DFT results

Formula  Space group  System  Functional  Remark  Result
(11-20) Ag3Au surface  R-3m  7.4 Å slab  DFT-PBE  doubtful: the k-mesh, or the interpolation on it, may be too coarse  average DOS within approximately ±0.2 eV of the Fermi level 0.316 states/eV per atom
ordered MgSn0.5Si0.5As2  C2  neutral missing Sn atom (v_Sn), (110) biaxial strain ε = -3%, 32-atom cell, relative to the pure elements  PET-OMat-S (machine-learned potential)  -  formation energy 2.90 eV
SrO  -  (001) film, about 13 Å thick, with Mn for the outermost Sr  DFT-PBEsol  doubtful  theoretical bandgap 0.58 eV
NbNiSi  P42/mmc  -  DFT-PBE  -  lattice parameter along the a axis 3.939 Å; cell length c 6.062 Å; crystallographic density D_x 6.346 g/cm3; ⟨d_NN⟩ 2.485 Å; minimum distance between any two atoms 2.485 Å
CdTeMoO6  P-42_1m  2D slab, 1 monolayer  r2SCAN+D3(BJ)-ATM  -  directional harmonic mean hole mass ⟨1/m_h*⟩⁻¹ 3.571 m_0
TiHfZrSr3O9  Amm2  -  RPBE  -  formation enthalpy -3.21 eV per atom
wurtzite GaN  -  neutral missing Ga atom (v_Ga), cell size N_atoms = 36  DFT-PBEsol  -  average nearest-neighbor outward relaxation at the defect site 0.186 Å; greatest distance moved by any host atom 0.198 Å
(100) FeB-type TiSi surface  -  12.9 Å slab  DFT-PBEsol  -  surface energy per unit area 2.61 J m-2